Simulation summary

MnVO(AsO4) (space group C2/c) by r2SCAN meta-GGA => largest atomic moment 4.14 μB, magnetisation 0.00 T, lead of parallel spins over the best other order -46 meV per magnetic atom
orthorhombic As2Co2TaV (space group Pmn21, orthorhombic) by r2SCAN meta-GGA => largest atomic moment 1.57 μB, magnetisation 0.00 T, size of the spin polarisation at Fermi level 0.0 %, lead of parallel spins over the best other order -12.5 meV per magnetic atom